Crystal	Space group	Case	Method	Remark	Result
hexagonal Al$_5$W	P6$_3$22	structure optimized with r2SCAN	r²SCAN	-	ballistic conductance per area (across the (0001) plane) 0.281 ×10¹⁵ S/m²; ballistic conductance per area (across the (10-10) plane) 0.319 ×10¹⁵ S/m²; ballistic conductance per area (across the (11-20) plane) 0.325 ×10¹⁵ S/m²; ballistic conductance per area (across the (10-11) plane) 0.306 ×10¹⁵ S/m²
ZrPd	Cmcm	r2SCAN structure, axes a < c < b	r²SCAN	the lattice has imaginary phonons at 295 K in one or more functionals	ballistic conductance per area (across the (001) plane) 0.357 ×10¹⁵ S/m²; ballistic conductance per area (across the (100) plane) 0.459 ×10¹⁵ S/m²; ballistic conductance per area (across the (010) plane) 0.415 ×10¹⁵ S/m²; ballistic conductance per area (across the (110) plane) 0.459 ×10¹⁵ S/m²; ballistic conductance per area (across the (101) plane) 0.457 ×10¹⁵ S/m²; ballistic conductance per area (across the (011) plane) 0.366 ×10¹⁵ S/m²
hexagonal CaPd$_2$Al$_3$	P6/mmm	structure optimized with r2SCAN	LAK	-	ballistic conductance per area (across the (0001) plane) 0.473 ×10¹⁵ S/m²; ballistic conductance per area (across the (10-10) plane) 0.351 ×10¹⁵ S/m²; ballistic conductance per area (across the (11-20) plane) 0.345 ×10¹⁵ S/m²; ballistic conductance per area (across the (10-11) plane) 0.478 ×10¹⁵ S/m²
orthorhombic SrAl$_2$	Imma	geometry optimized at the r²SCAN level, axis convention a < c < b	PBEsol	-	ballistic conductance per area (across the (111) plane) 0.208 ×10¹⁵ S/m²
orthorhombic TaPd$_2$	Immm	r²SCAN geometry, a < b < c setting	r2SCAN + spin-orbit coupling	-	ballistic conductance per area (across the (001) plane) 0.467 ×10¹⁵ S/m²; ballistic conductance per area (across the (100) plane) 0.903 ×10¹⁵ S/m²; ballistic conductance per area (across the (010) plane) 0.883 ×10¹⁵ S/m²; ballistic conductance per area (across the (110) plane) 0.890 ×10¹⁵ S/m²; ballistic conductance per area (across the (101) plane) 0.888 ×10¹⁵ S/m²; ballistic conductance per area (across the (011) plane) 0.827 ×10¹⁵ S/m²
Heusler Pd$_2$ZrAl	-	structure optimized with r2SCAN	r2SCAN + spin-orbit coupling	the lattice has imaginary phonons at 295 K in one or more functionals	ballistic conductance per area (across the (001) plane) 0.598 ×10¹⁵ S/m²; ballistic conductance per area (across the (110) plane) 0.663 ×10¹⁵ S/m²; ballistic conductance per area (across the (111) plane) 0.713 ×10¹⁵ S/m²
cubic PdIn	Pm$\bar{3}$m	-	TASK	not checked against measurements	ballistic conductance per area (across the (001) plane) 0.836 ×10¹⁵ S/m²; ballistic conductance per area (across the (110) plane) 0.820 ×10¹⁵ S/m²; ballistic conductance per area (across the (111) plane) 0.852 ×10¹⁵ S/m²; ballistic conductance per area (mean over all planes) 0.832 ×10¹⁵ S/m²
cubic Li$_2$PtIn	F$\bar{4}$3m	-	r²SCAN	not checked against measurements	ballistic conductance per area (across the (001) plane) 0.819 ×10¹⁵ S/m²; ballistic conductance per area (across the (110) plane) 0.779 ×10¹⁵ S/m²; ballistic conductance per area (across the (111) plane) 0.785 ×10¹⁵ S/m²; ballistic conductance per area (mean over all planes) 0.793 ×10¹⁵ S/m²
Ca3Au	Pnma	r2SCAN structure, axes c < a < b	HSE06	-	ballistic conductance per area (across the (111) plane) 0.364 ×10¹⁵ S/m²
φ-AgIn2	I4/mcm	-	RPBE	not checked against measurements	ballistic conductance per area (across the (001) plane) 0.714 ×10¹⁵ S/m²; ballistic conductance per area (across the (100) plane) 0.751 ×10¹⁵ S/m²; ballistic conductance per area (across the (110) plane) 0.704 ×10¹⁵ S/m²; ballistic conductance per area (across the (101) plane) 0.705 ×10¹⁵ S/m²; ballistic conductance per area (across the (111) plane) 0.725 ×10¹⁵ S/m²; ballistic conductance per area (mean over all planes) 0.725 ×10¹⁵ S/m²
C15 LaNi2	Fd-3m	r2SCAN structure	r2SCAN + spin-orbit coupling	-	ballistic conductance per area (across the (001) plane) 0.420 ×10¹⁵ S/m²; ballistic conductance per area (across the (110) plane) 0.475 ×10¹⁵ S/m²; ballistic conductance per area (across the (111) plane) 0.495 ×10¹⁵ S/m²
orthorhombic Li$_2$La$_2$Ge$_3$	Cmcm	geometry optimized at the r²SCAN level, axis convention a < c < b	LAK	-	ballistic conductance per area (across the (111) plane) 0.110 ×10¹⁵ S/m²
D022 titanium trialuminide	-	structure optimized with r2SCAN	LAK	-	ballistic conductance per area (across the (001) plane) 0.501 ×10¹⁵ S/m²; ballistic conductance per area (across the (100) plane) 0.550 ×10¹⁵ S/m²; ballistic conductance per area (across the (110) plane) 0.495 ×10¹⁵ S/m²; ballistic conductance per area (across the (101) plane) 0.546 ×10¹⁵ S/m²; ballistic conductance per area (across the (111) plane) 0.505 ×10¹⁵ S/m²
Mo3NiB3	Cmcm	r2SCAN structure, axes a < b < c	HSE06	-	ballistic conductance per area (across the (111) plane) 0.486 ×10¹⁵ S/m²
orthorhombic Rh$_4$Pb$_5$	Fmmm	r²SCAN geometry, a < b < c setting	HSE06	-	ballistic conductance per area (across the (001) plane) 0.329 ×10¹⁵ S/m²; ballistic conductance per area (across the (100) plane) 0.232 ×10¹⁵ S/m²; ballistic conductance per area (across the (010) plane) 0.225 ×10¹⁵ S/m²; ballistic conductance per area (across the (110) plane) 0.240 ×10¹⁵ S/m²; ballistic conductance per area (across the (101) plane) 0.237 ×10¹⁵ S/m²; ballistic conductance per area (across the (011) plane) 0.252 ×10¹⁵ S/m²
3R-Nb$_2$CS$_2$	-	structure optimized with r2SCAN	PBEsol	without dispersion, so weakly bound layers or chains may lie too far apart	ballistic conductance per area (across the (0001) plane) 0.136 ×10¹⁵ S/m²; ballistic conductance per area (across the (10-10) plane) 0.463 ×10¹⁵ S/m²; ballistic conductance per area (across the (11-20) plane) 0.470 ×10¹⁵ S/m²; ballistic conductance per area (across the (10-11) plane) 0.462 ×10¹⁵ S/m²
orthorhombic SrPdCd$_2$	Cmcm	geometry optimized at the r²SCAN level, axis convention a < c < b	PBEsol	-	ballistic conductance per area (across the (111) plane) 0.519 ×10¹⁵ S/m²
fluorite-type NbH2	Fm-3m	r2SCAN structure	PBEsol	-	ballistic conductance per area (across the (001) plane) 0.942 ×10¹⁵ S/m²; ballistic conductance per area (across the (110) plane) 0.909 ×10¹⁵ S/m²; ballistic conductance per area (across the (111) plane) 0.897 ×10¹⁵ S/m²
C15 NaAu$_2$	-	structure optimized with r2SCAN	PBEsol	-	ballistic conductance per area (across the (001) plane) 0.487 ×10¹⁵ S/m²; ballistic conductance per area (across the (110) plane) 0.487 ×10¹⁵ S/m²; ballistic conductance per area (across the (111) plane) 0.461 ×10¹⁵ S/m²
NaTl	Cmcm	r2SCAN structure, axes c < b < a	LAK	-	ballistic conductance per area (across the (001) plane) 0.479 ×10¹⁵ S/m²; ballistic conductance per area (across the (100) plane) 0.254 ×10¹⁵ S/m²; ballistic conductance per area (across the (010) plane) 0.524 ×10¹⁵ S/m²; ballistic conductance per area (across the (110) plane) 0.450 ×10¹⁵ S/m²; ballistic conductance per area (across the (101) plane) 0.461 ×10¹⁵ S/m²; ballistic conductance per area (across the (011) plane) 0.485 ×10¹⁵ S/m²
orthorhombic LaAuAl	Pnma	relaxed using the r2SCAN functional, b the shortest axis and a the longest	r2SCAN + spin-orbit coupling	-	ballistic conductance per area (across the (111) plane) 0.366 ×10¹⁵ S/m²
hexagonal CaAuBi	P6$_3$mc	structure optimized with r2SCAN	LAK	without dispersion, so weakly bound layers or chains may lie too far apart; its Fermi surface is small, so slight doping could change this greatly	ballistic conductance per area (across the (0001) plane) 0.0268 ×10¹⁵ S/m²; ballistic conductance per area (across the (10-10) plane) 0.0425 ×10¹⁵ S/m²; ballistic conductance per area (across the (11-20) plane) 0.0422 ×10¹⁵ S/m²; ballistic conductance per area (across the (10-11) plane) 0.0394 ×10¹⁵ S/m²
cubic La$_3$Pt$_3$Bi$_4$	I$\bar{4}$3d	structure optimized with r2SCAN	LAK	without dispersion, so weakly bound layers or chains may lie too far apart	ballistic conductance per area (across the (001) plane) 0.193 ×10¹⁵ S/m²; ballistic conductance per area (across the (110) plane) 0.182 ×10¹⁵ S/m²; ballistic conductance per area (across the (111) plane) 0.184 ×10¹⁵ S/m²
LaIrAs	I41md	r2SCAN structure	LAK	-	ballistic conductance per area (across the (001) plane) 0.265 ×10¹⁵ S/m²; ballistic conductance per area (across the (100) plane) 0.324 ×10¹⁵ S/m²; ballistic conductance per area (across the (110) plane) 0.385 ×10¹⁵ S/m²; ballistic conductance per area (across the (101) plane) 0.336 ×10¹⁵ S/m²; ballistic conductance per area (across the (111) plane) 0.387 ×10¹⁵ S/m²
orthorhombic Ba$_7$Al$_4$Ge$_9$	Fmm2	r2SCAN cell and atomic positions, with b > a > c	r2SCAN + spin-orbit coupling	-	ballistic conductance per area (across the (111) plane) 0.144 ×10¹⁵ S/m²
orthorhombic titanium diarsenide	Pnnm	r2SCAN cell and atomic positions, with b > a > c	r2SCAN + spin-orbit coupling	-	ballistic conductance per area (across the (001) plane) 0.118 ×10¹⁵ S/m²; ballistic conductance per area (across the (100) plane) 0.0793 ×10¹⁵ S/m²; ballistic conductance per area (across the (010) plane) 0.150 ×10¹⁵ S/m²; ballistic conductance per area (across the (110) plane) 0.106 ×10¹⁵ S/m²; ballistic conductance per area (across the (101) plane) 0.117 ×10¹⁵ S/m²; ballistic conductance per area (across the (011) plane) 0.122 ×10¹⁵ S/m²
cubic LiMg$_2$Tl	Fm$\bar{3}$m	structure optimized with r2SCAN	r2SCAN + spin-orbit coupling	the lattice has imaginary phonons at 295 K in one or more functionals	ballistic conductance per area (across the (001) plane) 0.278 ×10¹⁵ S/m²; ballistic conductance per area (across the (110) plane) 0.290 ×10¹⁵ S/m²; ballistic conductance per area (across the (111) plane) 0.285 ×10¹⁵ S/m²
tetragonal YRu$_4$Sn$_6$	I$\bar{4}$2m	structure optimized with r2SCAN	HSE06	-	ballistic conductance per area (across the (001) plane) 0.185 ×10¹⁵ S/m²; ballistic conductance per area (across the (100) plane) 0.181 ×10¹⁵ S/m²; ballistic conductance per area (across the (110) plane) 0.175 ×10¹⁵ S/m²; ballistic conductance per area (across the (101) plane) 0.185 ×10¹⁵ S/m²; ballistic conductance per area (across the (111) plane) 0.183 ×10¹⁵ S/m²
cubic SrPdSi	P2$_1$3	structure optimized with r2SCAN	LAK	-	ballistic conductance per area (across the (001) plane) 0.172 ×10¹⁵ S/m²; ballistic conductance per area (across the (110) plane) 0.182 ×10¹⁵ S/m²; ballistic conductance per area (across the (111) plane) 0.188 ×10¹⁵ S/m²
orthorhombic ZrNiSi	Pnma	geometry optimized at the r²SCAN level, axis convention b < a < c	HSE06	-	ballistic conductance per area (across the (111) plane) 0.0655 ×10¹⁵ S/m²
NiAs-type PtPb	-	structure optimized with r2SCAN	HSE06	-	ballistic conductance per area (across the (0001) plane) 0.537 ×10¹⁵ S/m²; ballistic conductance per area (across the (10-10) plane) 0.819 ×10¹⁵ S/m²; ballistic conductance per area (across the (11-20) plane) 0.809 ×10¹⁵ S/m²; ballistic conductance per area (across the (10-11) plane) 0.723 ×10¹⁵ S/m²
tetragonal tetrapalladium sulfide	P$\bar{4}$2$_1$c	structure optimized with r2SCAN	r²SCAN	-	ballistic conductance per area (across the (001) plane) 0.252 ×10¹⁵ S/m²; ballistic conductance per area (across the (100) plane) 0.380 ×10¹⁵ S/m²; ballistic conductance per area (across the (110) plane) 0.401 ×10¹⁵ S/m²; ballistic conductance per area (across the (101) plane) 0.346 ×10¹⁵ S/m²; ballistic conductance per area (across the (111) plane) 0.370 ×10¹⁵ S/m²